DFT results

compound & symmetry & system & theory & result \\
\hline
rhombohedral In2AlGaO6 & R3 & - & DFT-PBEsol & atomic volume 11 A^3/atom \\
rhombohedral Hf3Si3N8 & R3 & applied [0001]–[1-100] shear of +3.38% & DFT-PBEsol & harmonic mean of the directional hole effective masses 1.355 m_e; total energy per atom referenced to zero strain 2.926 meV atom⁻¹; τ 2.393 GPa \\